First-principles data

non-spin-polarized r²SCAN+rVV10//rev-vdW-DF2 gives the surface reaction acac(ads) → CH₃C(O)CC(CH₃)O(ads) + H(ads) on Ir(111) (acac: acetylacetonate) (remark: the same calculation in rev-vdW-DF2 missed its lab check; these minima needn't be the lowest) an E_TS − E_min, with min the local minimum just before the transition state of 0.133 eV and a reverse activation energy relative to the adjacent product-side local minimum of 0.457 eV.
non-spin-polarized r²SCAN+rVV10//rev-vdW-DF2 in VASP predicts that Al(CH₃)₂Cl* → Al(CH₃)₂* + Cl* on Rh(211) (remark: the same calculation in rev-vdW-DF2 missed its lab check; these minima needn't be the lowest) has an E_TS − E_min, with min the local minimum just before the transition state of 0.060 eV and a reverse activation energy relative to the adjacent product-side local minimum of 0.153 eV.
non-spin-polarized r²SCAN+rVV10//rev-vdW-DF2 predicts that the reaction Ti(N(CH3)2)2Cl2* + H* → Ti(N(CH3)2)2Cl* + HCl* on C54-TiSi2(111) (remark: the same calculation in rev-vdW-DF2 missed its lab check; these minima needn't be the lowest) has an E_TS − E_min, with min the local minimum just before the transition state of 1.933 eV and a reverse activation energy relative to the adjacent product-side local minimum of 0.456 eV.